| Compound | Space group | Functional | Result |
|---|---|---|---|
| francium scandium fluoride FrScF4 | #63 | DFT-r2SCAN | field gradient Vzz (Fr) -17.6 ×10²¹ V/m²; field gradient's asymmetry (Fr) 0.81; field gradient Vzz (Sc) -4.83 ×10²¹ V/m²; field gradient's asymmetry (Sc) 0.07; quadrupole coupling size (Sc) 25.7 MHz; highest NQR line (Sc) 5.50 MHz |
| lanthanum indium oxide La3InO3 | #12 | DFT-r2SCAN | permittivity at 633 nm (ε1) 0.95; permittivity at 633 nm (ε2) 9.3 |